Computed values

crystal	symmetry	theory	remark	result
tetragonal Pd4Au3Sn	#139	DFT-r2SCAN	-	volume 16.5 A^3/atom
cubic Li4MoBr6F	#216	r2SCAN+U+rVV10	-	n(Mo 4d) per atom summed over filled states 4.4; mean energy of the filled molybdenum 4d states measured from the valence band edge -2.39 eV; n(Br 4p) per atom summed over filled states 5.5; mean energy of the filled bromine 4p states measured from the valence band edge -1.76 eV; n(F 2p) per atom summed over filled states 5.9; mean energy of the filled fluorine 2p states measured from the valence band edge -4.75 eV
Pd2ZrTe4	Cmcm	DFT-r2SCAN	-	unscreened Drude ħω_p 1.87 eV; smallest principal Drude plasma energy ħω_p 1.58 eV; energy of the lowest plasmon mode 17.15 eV; plasmonic quality factor −ε_1/ε_2 at 633 nm 0.19; solar absorptance α_s (opaque) 41 %; visible light transmission (VLT) through a 10 nm film 26 %
rhombohedral Ba2AgAu6Si	#166	DFT-r2SCAN	metallic, and in good metals electrons carry most of the heat	ratio of bulk to shear moduli (K/G) 3.86; longitudinal sound velocity v_L 2.99 km s⁻¹; transverse wave speed c_T 1.31 km s⁻¹; Debye-averaged speed of sound 1.48 km s⁻¹; Debye temperature 151 K; minimum lattice thermal conductivity κ_min 0.37 W/(m K)